Computed values

At the PBE level, a (11-20)-oriented CuPt-type InGaAs2 surface (8.3 Å film) shows an electron affinity of 3.7 eV.
According to PBEsol, a (11-20)-oriented HgAs2O6 surface in P-31m (7.4 Å film) has a computed smallest direct gap of 2.171 eV.
At the PBE level, the (11-20) surface of Al5PAs4 in R3m (6.0 Å film) shows an electron affinity of 5.0 eV.
At the HSE06@PBE level, a sheet of ZrMo2O8 in P-3m1 (2 layers) shows an electron affinity of 5.0 eV.
At the PBE level, a N_O center (site 1 of 3) in HfGe3O8 in Cmmm (6.25% N) shows a net spin moment of the cell of 1 μB and a largest spin moment on one atom of 0.330 μB.
At the LDA level, a (11-20)-oriented Ge3C surface in P3m1 (9.1 Å film) shows a work function of 4.3 eV.
According to rVV10, LiSbO2 in P4mm has an electron effective mass of 0.84 electron masses.
According to PBEsol, MoAs2 in C2/m has a formation energy of -0.3 eV per atom.
According to r2SCAN, YAl3F12 in Im-3m has an electron effective mass of 0.59 electron masses.
According to PBEsol, the (100) surface of TaWO4 in Cmmm (14.0 Å film) has a mean distance to the nearest neighbour of 1.973 Å, a distance between the film's outermost nuclei of 13.59 Å and a shortest distance between two atoms of 1.864 Å.
According to PBEsol, a Cd_Pd center in PtPdSi2 in P21/m (under -3% of biaxial strain in the (010) plane (on the ordered crystal's own axes), 1 in 8) has a substitution energy of 3.0 eV.
According to SevenNet-0 (machine-learned potential), a (100)-oriented CoCu4 surface in C2/m (14.6 Å film) has a surface energy of 1.5 J/m².
At the PBEsol level, Ru3Pt in Imm2 shows a formation energy of 0.1 eV per atom.
At the PBEsol level, Ba2SnAs2 in Cmc21 shows a formation energy of -0.9 eV per atom.
According to PBEsol, a (100)-oriented Ga2AlNAs2 surface in I-4m2 (5.6 Å film) has a surface energy of 0.8 J/m².
At the PBE level, a neutral In interstitial in InAlN2 in Pmn21 (32-atom cell, from the pure elements) shows a formation energy of 7.5 eV.
According to PBE, substitutional vanadium on the Ti site (site 1 of 2) in WTi3O8 in Cmmm (1 in 6) has a substitution energy of 1.6 eV.
Measurements on ZnS (F-43m) find a band gap of 3.66 eV (zincblende, 300 K). At the RPBE level, zinc-blende ZnS in F-43m shows a computed smallest direct gap of 2.400 eV.
According to r2SCAN, a (010)-oriented TiMoGe2 surface in P-6m2 (7.6 Å film) has a work function of 4.1 eV.
According to LDA (VWN), a sheet of 2H-WS2 in P63/mmc (1 layer) has a hole mass (harmonic mean over directions) of 0.417 m_e.
At the LDA level, RbKNiF6 in F-43m shows an electron effective mass of 2.30 electron masses.
At the LDA level, the (101) surface of TlInSe2 in I4/mcm (5.1 Å film) shows a mean distance to the nearest neighbour of 2.693 Å, a distance between the film's outermost nuclei of 2.893 Å and a shortest distance between two atoms of 2.570 Å.
At the LDA level, Al3In in R-3m (under -1.5% of biaxial strain in the (111) plane) shows a density of states within about 0.4 eV of the Fermi level of 0.444 states/eV per atom.
At the PBE level, a (11-20)-oriented CuCrS2 surface in R3m (5.3 Å film) shows a surface energy of 0.6 J/m².